When InSbGeTe₄ (R3m, rhombohedral) (+2% biaxial strain in the (0001) plane) is calculated with rVV10, the volume is 32.4 Å³/atom.

When magnesium palladium silicide (Mg₂PdSi₂) (P4/mbm, tetragonal) is calculated with PET-OMAD-S (machine-learned potential), the volume is 16.5 Å³/atom.

When Hg2Cd4SeTe5 (P3m1) is calculated with Stillinger-Weber (force field), the elastic constant C44 is 16.98 GPa, the Poisson's ratio (Hill average) is 0.313, the longitudinal speed of sound in a polycrystal is 3.232 km/s, the transverse speed of sound in a polycrystal is 1.687 km/s and the elastic Debye temperature is 175.4 K.

We ran r2SCAN meta-GGA on cesium tungsten bromide (CsWBr₆) (R3̄m, rhombohedral) (+3% biaxial strain in the (0001) plane) and found that its strain normal to the (0001) plane is -0.947 %.